## Ni6 Sn1 Sr2 in #12, +1% uniaxial strain parallel to [100]
optB86b-vdW results
theoretical band gap: 0.00 eV

## Na2IrF6 in P-31m, at 10 GPa
HISS results
remark: doubtful
theoretical band gap: 3.19 eV

## Co3 Ni3 Ta1 W1 in #38
LDA (VWN) results
theoretical band gap: 0.00 eV

## Al2 Ga1 Zr1 in #123
r2SCAN meta-GGA results
theoretical band gap: 0.00 eV

## Li3 P1 Se4 in #31, (010) biaxial strain, ε∥ = -2.4%, ε⊥ = 0
HISS results
theoretical band gap: 3.35 eV

## Ca3Ag2Sn in P4/mmm, on the lattice of Ca3Ag2Ga
HSE06 hybrid DFT results
theoretical band gap: 0.00 eV

## Hf3 In3 Ti2 in #71, applied [001]–[100] shear of +1.2%
DFT (PBEsol) results
theoretical band gap: 0.00 eV

## Be6 Cd1 Hg1 Se8 in #216, in the unit cell of Be6CdHgS8
r2SCAN meta-GGA results
theoretical band gap: 2.43 eV

## Hf3 Se9 Te1 Ti2 in #156, at a pressure of 1.5 GPa
HSE06 hybrid DFT results
theoretical band gap: 0.00 eV

## Al4 As1 Ga2 P5 in #156, (0001) biaxial strain, ε∥ = -4.5%, ε⊥ = 0
DD-RSH-CAM results
theoretical band gap: 1.54 eV

## CoPt2Ni9 in P-3m1, +1% biaxial strain in the (0001) plane, other dimensions held
HSE06 hybrid DFT results
theoretical band gap: 0.00 eV

## Nb1 Sn2 Te4 in #12
TM results
theoretical band gap: 0.00 eV

## C4 Mo1 Nb6 Ta1 in #156
optB88-vdW results
theoretical band gap: 0.00 eV

## Bi1 Cs1 Na1 Tl1 in #160
HSE06 hybrid DFT results
theoretical band gap: 0.58 eV

## Te5 Zr1 in #63, applied [001]–[010] shear of +1.5%
r2SCAN+D3(BJ) results
theoretical band gap: 0.00 eV
lab value: Te5 Zr1 (Cmcm): band gap = 0.01 eV (single crystal, approximate, chemical vapour transport grown, resistivity peak at 145 K)

## Fe2 Lu1 O5 Sr1 in #123
HSE06 hybrid DFT results
theoretical band gap: 0.00 eV

## Al2 As2 In3 Sb3 in #8, at a pressure of 1.5 GPa
HSE06 hybrid DFT results
theoretical band gap: 0.96 eV

## Np1 Sn3 in #221
HSE06 hybrid DFT results
theoretical band gap: 0.00 eV
lab value: band gap = 0 eV (a metal, no gap)

## Li1 Ni5 in #155, ferromagnetic configuration
r2SCAN meta-GGA results
theoretical band gap: 0.00 eV

## Br1 Sb1 Se1 in #186
HSE06+D3(BJ) results
theoretical band gap: 1.38 eV
lab value: Br1 Sb1 Se1 (Pnma): band gap = 1.92 eV (single crystal, photoconductivity spectrum)

## Ta3NbC4 in Fmm2
r2SCAN meta-GGA results
theoretical band gap: 0.00 eV

## Ba2C3 in Pnnm
HSE06 hybrid DFT results
theoretical band gap: 1.34 eV

## hcp Cu in P63/mmc, +3% biaxial strain in the (0001) plane
WC results
theoretical band gap: 0.00 eV
lab value: unstrained Cu (Fm-3m): band gap = 0 eV (a metal, no gap)

## Sb4N6O in Pnnm
HSE06 hybrid DFT results
theoretical band gap: 2.43 eV